| Formula | Case | Theory | Remark | Core-level Zr 3d5/2 binding-energy shift (relative to the substrate's own line) [eV] |
|---|---|---|---|---|
| hydroxylated monoclinic ZrO2(-111) surface (4.5 bridging OH/nm²) | surface Zr atom (bonded to 5 O, and to O of the adsorbate; 1.2 Å below the adsorbate-free surface's top heavy atom) beside intact adsorbed CF3COOH, areal coverage of 0.75 per square nanometer | HSE06 ΔSCF on r²SCAN+rVV10 geometries | its lab check passed, but had no case like this; at best metastable, as a reacted form is lower; a bond of the surface opens; less sure for a transition metal in a compound | 0.36 |